Calculated properties

The (11-20) surface of NaTl2CrCl6 in P-3m1 (6.9 Å film) was studied in HSE06 hybrid DFT, where its magnetic moment equals 0.30 μ_B/atom.